DFT results

Q: What does DFT-r2SCAN give for the (100) surface of Pt5Al3 (space group Pbam) (ending in Pt over Al)?
A: The mean in-plane tensile surface stress is 0.9 N/m.

Task: estimate the DFT-r2SCAN result for the (100) surface plane of Zn2O(SO4) (space group C2/m, #12) (2 O termination above Zn).
Answer: mean in-plane tensile surface stress 1.2 N/m

Task: estimate the DFT-r2SCAN result for cubic Laves phase ScFe2 (110) (a half-occupied layer of Fe termination above ScFe).
Answer: surface energy per unit area 2.07 J m-2

Q: What does DFT-r2SCAN give for Sb interstitial migration in zinc blende BN (q = +3) (remark: r2SCAN's barrier changed by -0.38 eV from the smaller supercell to the larger, so it may not be converged in the cell's size; this method missed its lab check)?
A: The migration energy E_m for 3D transport is 6.19 eV.

Q: What does DFT-r2SCAN give for the (001) surface of Sc6CN2 (space group C2/m) (ending in half a plane of N over Sc, Sc and C)?
A: The E_vac − E_F is 3.32 eV.

Task: estimate the DFT-HSE06 result for Zn on the Se site in Mg3ZnSe4 (space group P-43m, #215).
Answer: transition level (4+/2+) above E_v 0.44 eV, transition level (4+/2+) below E_c 2.81 eV, double donor level (2+/+) above E_v 2.02 eV, double donor level (2+/+) below E_c 1.23 eV, donor level (+/0) above E_v 2.16 eV and donor level (+/0) below E_c 1.09 eV

Task: estimate the r2SCAN with HSE06 band edges result for N on the Zn site in Zn4P6N12S (space group I-43m, #217).
Answer: E_ZPL (electron capture, initial charge 0) 3.85 eV and structural relaxation energy after a defect of charge 0 captures an electron 3.46 eV

Task: estimate the r2SCAN+rVV10 result for a self-trapped hole in La2CuGaSe5 (space group Cmc21, #36) (remark: no self-trapped carrier was found).
Answer: self-trapping energy 0.00 eV

Q: What does DFT-r2SCAN give for Co7Ga (110) (space group Fm-3m, #225) (a half-occupied layer of Co termination above Co3Ga)?
A: The outward relaxation of surface Co atoms relative to the slab center is -0.26 Å.

Task: estimate the DFT-r2SCAN result for TmNiSi2 (001) (space group Cmcm, #63) (TmNiSi2 termination above TmNiSi2).
Answer: outward relaxation of surface Tm atoms relative to the slab center -0.07 Å, outward relaxation of surface Ni atoms relative to the slab center -0.01 Å and outward relaxation of surface Si atoms relative to the slab center 0.06 Å

Task: estimate the r2SCAN+rVV10 with HSE06 band edges result for Ga on the Ag site in AgGaSiSe4 (space group I-4, #82) (remark: further charges may be stable).
Answer: emission bandwidth at room temperature for electron capture by a center of charge +2 0.37 eV

Task: estimate the r2SCAN with HSE06 band edges result for a C-on-O substitution in β-SbO2 (8f (0.19, 0.45, 0.68)).
Answer: unpaired electron count at charge +4 0.00, unpaired electron count at charge +3 1, unpaired electron count at charge +2 0.00, unpaired electron count at charge 0 2, unpaired electron count at charge -1 1 and unpaired electron count at charge -2 0.00

Task: estimate the DFT-HSE06 result for SrGa2O4 (010) (space group Ama2, #40) (Ga2O2 termination above O, from the bulk band edges).
Answer: conduction band minimum below the vacuum level 3.48 eV

Task: estimate the DFT-r2SCAN result for Y4RhIr2 (0001) (space group R-3m, #166) (Y termination above Ir).
Answer: mean in-plane tensile surface stress 1.9 N/m

Task: estimate the DFT-r2SCAN result for a dilute Ga solute in ε-Cu3Sn (space group Pmmn, #59) (remark: it replaces Sn).
Answer: solution energy E_sol at solute saturation 0.08 eV and ΔV -7.0 Å³ per solute atom

Task: estimate the r2SCAN with HSE06 band edges result for H in an interstitial position in langasite-type La3Ga5SnO14 (in the growth regime where the defect forms most readily) (remark: By its imaginary polar vibration the perfect crystal would distort at 0 K, and these numbers are for the undistorted form).
Answer: defect formation enthalpy with the Fermi energy at midgap 0.39 eV

Task: estimate the DFT-r2SCAN result for Ir3S8 (10-11) (space group R-3, #148) (2 S termination above Ir).
Answer: E_vac − E_F 5.54 eV

Task: estimate the DFT-r2SCAN result for a random alloy of Nb5Ge1.5Ga1.5 (space group I4/mcm).
Answer: mixing energy -7.1 meV per atom, solid-solution interaction parameter W -0.076 eV per shared site, density ρ 8.41 g/cm³ and excess volume relative to Vegard's law 0.0 %

Task: estimate the r2SCAN+rVV10 with HSE06 band edges result for a Re-on-W substitution in 3R-WSe2 (space group R3m, #160).
Answer: zero-phonon line for hole capture in charge state 0 1.06 eV, d_FC (hole capture, initial charge state 0) 0.14 eV, avg. phonon energy (h⁺ capture at q = 0) 17 meV, lower bound on the Huang–Rhys factor S for hole capture in charge state 0 7.9, classical barrier for nonradiative hole capture in charge state 0 1.59 eV and PL peak position for radiative hole capture by the 0 charge state 0.93 eV

Task: estimate the r2SCAN+rVV10 result for the (001) surface of C12H12Br3N2Sb (space group P-1) (ending in Br over 2 H, from the bulk band edges).
Answer: conduction band minimum below the vacuum level 2.99 eV

Task: estimate the DFT-r2SCAN result for a dilute Si solute in hexagonal TaB2 (remark: it replaces B; with a chemical potential of -0.46 eV for the replaced atom).
Answer: solution energy referenced to the solute's elemental chemical potential 3.22 eV

Q: What does r2SCAN+U give for the (110) surface of CaCoSi2O6 (space group C2/c) (ending in O over Co, O and Si)?
A: The mean in-plane tensile surface stress is 1.5 N/m.

Task: estimate the r2SCAN with HSE06 band edges result for H in an interstitial position in CaGaO(BO3) (space group Ccc2, #37) (in the growth regime where the defect forms most readily).
Answer: formation energy at the VBM for charge state +1 -2.24 eV, formation energy at the VBM for charge state 0 2.77 eV and formation energy at the VBM for charge state -1 6.42 eV

Task: estimate the r2SCAN+rVV10 with HSE06 band edges result for Sm on Hg's site in HgCdTeSe (space group R3m) (in the growth that favours it most).
Answer: defect formation enthalpy with the Fermi energy at midgap 1.59 eV